Computed values

In the lab, BiF3 (phase not stated) shows a formation enthalpy of -900 kJ/mol (298 K).
Q: What does PBEsol give for BiF3 (bismuth(III) fluoride) in Cmcm?
A: The E_f is -2.43 eV atom⁻¹.

Task: estimate the PBEsol result for PbGaBO4 in Pnma.
Answer: E_f -1.97 eV atom⁻¹

Task: estimate the r2SCAN result for HfZr2Cu in P4/mmm.
Answer: E_f -0.09 eV atom⁻¹

Task: estimate the r2SCAN result for CsLaTeS in P1.
Answer: E_f -1.96 eV atom⁻¹

Task: estimate the r2SCAN result for AuSn4Sb in C2/c (remark: doubtful: it includes the strain energy of another functional's geometry).
Answer: E_f 0.07 eV atom⁻¹

Task: estimate the RPA@r2SCAN result for Pd5PtAl2 in I4/mmm.
Answer: E_f -0.67 eV atom⁻¹

Q: What does HSE06 give for Mn2PAs in Pmn2_1 (remark: doubtful: it includes the strain energy of another functional's geometry)?
A: The E_f is 0.02 eV atom⁻¹.

Task: estimate the r2SCAN+D3(BJ) result for BeSnSb2 in I-42d (remark: doubtful: it includes the strain energy of another functional's geometry).
Answer: E_f -0.01 eV atom⁻¹

Q: What does r2SCAN give for YNbSi in I4/mmm?
A: The E_f is -0.67 eV atom⁻¹.

Q: What does OFR2 give for SrCu2AsSb in P4/nmm (remark: doubtful: it includes the strain energy of another functional's geometry)?
A: The E_f is -0.53 eV atom⁻¹.

Q: What does r2SCAN give for Mg6CuZn in I4/mmm?
A: The E_f is -0.02 eV atom⁻¹.

Q: What does r2SCAN+D3(BJ) give for Fe8S4TeSe3 in I4mm?
A: The E_f is -0.19 eV atom⁻¹.

Q: What does PET-OMAD-S+D3(BJ) (machine-learned potential) give for Cd4SeTe3 in Amm2?
A: The E_f is -0.31 eV atom⁻¹.

Q: What does PBEsol give for Nb2VB6 in R-3m?
A: The E_f is -0.77 eV atom⁻¹.

Task: estimate the PET-MAD-S 1.6 (machine-learned potential) result for Ba2Rh in P-3m1.
Answer: E_f -0.22 eV atom⁻¹

Task: estimate the PET-OMat-S (machine-learned potential) result for Y5Bi4Te in I4/m.
Answer: E_f -0.99 eV atom⁻¹

Task: estimate the r2SCAN result for Sc10Ga3As3 in P-62m.
Answer: E_f -0.97 eV atom⁻¹

Q: What does rVV10 give for V2MoSe6 in C2/m?
A: The E_f is -0.58 eV atom⁻¹.

Task: estimate the HSE06 result for Sc3As2S in Immm (remark: doubtful: it includes the strain energy of another functional's geometry).
Answer: E_f -1.78 eV atom⁻¹

Q: What does r2SCAN+SOC give for Mg4PtSn in R-3m (remark: doubtful: it includes the strain energy of another functional's geometry)?
A: The E_f is -0.40 eV atom⁻¹.

Task: estimate the PET-OMAD-S (machine-learned potential) result for MgTe2 (magnesium ditelluride) in Pnnm.
Answer: E_f -0.54 eV atom⁻¹

Q: What does PBEsol give for KAuSeS in I4/m?
A: The E_f is -0.58 eV atom⁻¹.

Q: What does vdW-DF-cx give for Nb2Ni2GeSi in Pmc2_1 (remark: doubtful: it includes the strain energy of another functional's geometry)?
A: The E_f is -0.64 eV atom⁻¹.

Q: What does MS-PBEl give for Ag4Cu in C2/c (remark: doubtful: it includes the strain energy of another functional's geometry)?
A: The E_f is 0.06 eV atom⁻¹.